Simulation summary

KAl(CO3)2 in R-3m, no spin by DFT-r2SCAN → atomic volume 11.2 Å^3/atom
Cu2 Mg1 O4 Zr1 in P2/m by r2SCANh → atomic volume 12.6 Å^3/atom